Simulation summary

CaCu3Co4O12 (space group Im-3) by r²SCAN+U => EFG tensor eigenvalue V_zz for O -12.5 ×10²¹ V/m², η_Q(O) 0.06, size of the O NMR quadrupolar coupling C_Q 7.77 MHz, highest NQR transition frequency for O 2.33 MHz
YbRe3O12 (space group P63/m) by DFT-r2SCAN => EFG tensor eigenvalue V_zz for Re -3.76 ×10²¹ V/m², η_Q(Re) 0.04, size of the Re NMR quadrupolar coupling C_Q 176 MHz, highest NQR transition frequency for Re 52.9 MHz
MnSnTeO6 (space group P321) by r²SCAN+U => EFG tensor eigenvalue V_zz for Mn -1.13 ×10²¹ V/m², η_Q(Mn) 0.13, size of the Mn NMR quadrupolar coupling C_Q 9.01 MHz, highest NQR transition frequency for Mn 2.70 MHz, EFG tensor eigenvalue V_zz for Sn -3.15 ×10²¹ V/m², η_Q(Sn) 0.16
Ba3Sr3Sb2N2 (space group P6_3/mmc) by r²SCAN+rVV10 => EFG tensor eigenvalue V_zz for Ba 8.56 ×10²¹ V/m², η_Q(Ba) 0.93, size of the Ba NMR quadrupolar coupling C_Q 48.8 MHz, highest NQR transition frequency for Ba 27.7 MHz, EFG tensor eigenvalue V_zz for Sr -20.7 ×10²¹ V/m², η_Q(Sr) 0.10
Li2PbPuBr8 (space group P-1) by r²SCAN+U => EFG tensor eigenvalue V_zz for Li 0.074 ×10²¹ V/m², η_Q(Li) 0.41, size of the Li NMR quadrupolar coupling C_Q 0.071 MHz, highest NQR transition frequency for Li 0.037 MHz, EFG tensor eigenvalue V_zz for Pb -17.5 ×10²¹ V/m², η_Q(Pb) 0.81
Y3CoAl3Sn2 (space group P-62m) by DFT-r2SCAN => EFG tensor eigenvalue V_zz for Y 1.35 ×10²¹ V/m², η_Q(Y) 0.39, EFG tensor eigenvalue V_zz for Co 5.04 ×10²¹ V/m², η_Q(Co) 0.00, size of the Co NMR quadrupolar coupling C_Q 51.2 MHz, highest NQR transition frequency for Co 11.0 MHz
SrCaPd5As2 (space group P4/mmm) by DFT-r2SCAN => EFG tensor eigenvalue V_zz for Sr -3.30 ×10²¹ V/m², η_Q(Sr) 0.00, size of the Sr NMR quadrupolar coupling C_Q 24.4 MHz, highest NQR transition frequency for Sr 4.06 MHz, EFG tensor eigenvalue V_zz for Ca 0.78 ×10²¹ V/m², η_Q(Ca) 0.00
Y4AgZnAl2 (space group R-3m) by DFT-r2SCAN => EFG tensor eigenvalue V_zz for Ag 0.37 ×10²¹ V/m², η_Q(Ag) 0.00, EFG tensor eigenvalue V_zz for Zn -0.24 ×10²¹ V/m², η_Q(Zn) 0.00, size of the Zn NMR quadrupolar coupling C_Q 0.714 MHz, highest NQR transition frequency for Zn 0.214 MHz
Y6Ge2PSe3 (space group C2/m) by DFT-r2SCAN => EFG tensor eigenvalue V_zz for Ge 0.62 ×10²¹ V/m², η_Q(Ge) 0.58, size of the Ge NMR quadrupolar coupling C_Q 2.93 MHz, highest NQR transition frequency for Ge 0.475 MHz, EFG tensor eigenvalue V_zz for P -0.67 ×10²¹ V/m², η_Q(P) 0.92
Cs3NaPt2(CN)8·3H2O (space group C2/c) by r²SCAN+rVV10 => EFG tensor eigenvalue V_zz for Na -1.11 ×10²¹ V/m², η_Q(Na) 0.53, size of the Na NMR quadrupolar coupling C_Q 2.80 MHz, highest NQR transition frequency for Na 1.46 MHz
LaTaO4 (space group Pbca) by DFT-r2SCAN => EFG tensor eigenvalue V_zz for La 16.3 ×10²¹ V/m², η_Q(La) 0.20, size of the La NMR quadrupolar coupling C_Q 81.2 MHz, highest NQR transition frequency for La 17.3 MHz, EFG tensor eigenvalue V_zz for Ta -15.5 ×10²¹ V/m², η_Q(Ta) 0.23
Y2ScGa2 (space group P4/mbm) by DFT-r2SCAN => EFG tensor eigenvalue V_zz for Ga -3.20 ×10²¹ V/m², η_Q(Ga) 0.14, size of the Ga NMR quadrupolar coupling C_Q 13.2 MHz, highest NQR transition frequency for Ga 6.64 MHz